Calculated properties

low-density non-crystalline InGaZnO4 (mass density 4.75 g/cm³), O atom (of a hydroxyl; neighbours In at 2.18 Å (which has 5 O), In at 2.20 Å (6 O); H at 0.970 Å; 0.97 Å from the defect) at interstitial H (charge +1; as a hydroxyl; nearest metals In at 2.6 Å, In at 2.6 Å, Ga at 2.8 Å, Zn at 3.4 Å and In at 3.5 Å), spectral broadening 1 eV, measured ZnO peak used as the energy calibration standard by r2SCAN with a full core hole (remark: not checked against measurements; a learned potential made the glass) -> absolute height of the 1st of 3 peaks in the oxygen K-edge absorption spectrum 1.80 Mb, oxygen K-edge photoabsorption cross section at peak 2 of 3 0.93 Mb, O K-edge XANES peak cross-section (peak 3 of 3) 0.43 Mb
Ru, Sn_Ru–V_Ru center, in the lowest-energy configuration along its migration path by r²SCAN (remark: a rival form or path lies close; the same calculation in PBEsol missed its lab check) -> lowest eigenvalue of the elastic dipole tensor (positive for lattice expansion) 1.8 eV, intermediate eigenvalue of the elastic dipole tensor (positive for lattice expansion) 2.1 eV, largest principal value of the elastic dipole tensor (positive for lattice expansion) 7.7 eV
polar orthorhombic (Pca21) HfO2 with Ca on 3.12% of the cation sites and compensating vacancies on 1.56% of the O sites, (111) film at +1% biaxial strain, one quasi-random Hf31CaO63 cell, uniform polarization reversal with the polar and spacer layers swapping roles by r2SCAN+rVV10 (remark: this method missed its lab check; another path to the same state is lower; real films switch at far lower fields) -> intrinsic coercive field from max. dE/dP along the path, forward switching 15.2 MV/cm, Ec (intrinsic, max. path slope, backward) 14.3 MV/cm
Mg in place of one Mo atom in the top plane of the Mo(100) surface by RPBE on rescaled rev-vdW-DF2 geometries (remark: the same calculation in rev-vdW-DF2 missed its lab check on pure metals) -> substitution energy E_sub (Mg on the Mo site, elemental solid reference states) -1.20 eV